Computed values

According to rev-vdW-DF2, the band of the Si-O stretch of OH bonded to Si and Zn (one mode per cell) at the reacting site before the step Zn-O-H* + HfCl4 → Zn-O-HfCl3* + HCl (earlier: ZnMe2 binds at O-H and loses Me as CH4, then H2O replaces the grafted group's Me with OH, releasing CH4) on α-cristobalite SiO2(101) surface with 4.9 single silanol groups per nm² (cell area 1.6 nm²) (remark: not checked against measurements) has an IR intensity per cell from the dynamic dipole normal to the surface of 25 km/mol. At the r2SCAN+rVV10 level, the band of the antisymmetric deformation of SiH3 bonded to Ge (2 modes per cell) at the reacting site after the step SiH3Cl(g) → SiH3* + Cl* (at the two atoms of one dimer (bare Ge and bare Ge)) on H/Si(001)-(2×1) (fully covered apart from the reacting sites) (cell area 2.4 nm²) (remark: not checked against measurements; the product may have lower forms) shows an IR intensity per cell from the dynamic dipole normal to the surface of 2.2 km/mol.